TaW7 (I4/mmm, tetragonal)
functional: LDA
remark: doubtful: it includes the strain energy of another functional's geometry
ΔHf: -0.05 eV per atom

thortveitite-type magnesium pyrophosphate
functional: PBEsol
ΔHf: -2.65 eV per atom

copper(II) hexafluorosilicate (CuSiF6) (P-1, triclinic)
functional: r²SCAN
ΔHf: -2.79 eV per atom

Cu5Al6 (Immm, orthorhombic)
functional: LDA
remark: doubtful: it includes the strain energy of another functional's geometry
ΔHf: -0.19 eV per atom